First-principles data

crystal & space group & case & method & remark & total (electronic + ionic) dielectric constant & experiment \\
\hline
KRbSn2O3 & R-3m & -0.8% biaxial strain in the (0001) plane & DFT-LDA & doubtful & 12 & - \\
BeO & F-43m & +0.8% biaxial strain in the (111) plane & GGA-PBE & - & 7 & unstrained BeO (P63mc): static permittivity = 6.8 (ceramic, at 1 MHz) \\
orthorhombic ordered Ge$_{0.5}$Si$_{0.5}$O$_2$ & No. 65 & -2.4% uniaxial strain along [100] & r²SCAN & - & 12 & - \\
cubic C & No. 227 & +3% biaxial strain in the (001) plane, other dimensions held & r2SCAN+D3(BJ)-ATM & - & 6 & unstrained C (diamond, Fd-3m): static permittivity = 5.7 (dc) \\
monoclinic ordered In$_{0.5}$Al$_{0.5}$N & No. 8 & - & GGA-PBEsol & doubtful & 11 & - \\
w-BN & - & +0.75% biaxial strain in the (0001) plane & PBE+D3(BJ) & - & 7 & unstrained BN (phase not stated): static permittivity = 7.1 \\
hexagonal H$_4$NF & No. 186 & +1% biaxial strain in the (0001) plane & DFT-LDA & - & 4 & - \\
cubic CsCl & No. 221 & -4.5% biaxial strain in the (110) plane & GGA-PBE & - & 9 & unstrained CsCl (Pm-3m): static permittivity = 7.2 (table mostly at 300 K) \\
monoclinic CsLiH$_4$SO$_5$ & No. 8 & -1.5% biaxial strain in the (001) plane & GGA-PBE & - & 6 & - \\
tetragonal ordered AlAs$_{0.5}$P$_{0.5}$ & No. 115 & on the lattice of Ga2AsP & GGA-PBE & - & 11 & - \\
InAl2P3 & P3m1 & +1% uniaxial strain along [1-100] & GGA-PBE & - & 12 & - \\
tetragonal SrAgSF & No. 129 & -1.2% uniaxial strain along [001] & GGA-PBEsol & doubtful & 19 & - \\
tetragonal MgGaAlSe$_4$ & No. 82 & at 4 GPa & GGA-PBEsol & - & 9 & - \\
ScAlN2 & C2/m & - & GGA-PBEsol & - & 19 & - \\
InGaO3 & R32 & -2.25% biaxial strain in the (10-10) plane, other dimensions held & GGA-PBE & - & 14 & - \\
α-CaF$_2$ & - & at 2.5 GPa & GGA-PBEsol & - & 7 & CaF2 (Fm-3m) at ambient pressure: static permittivity = 6.7 \\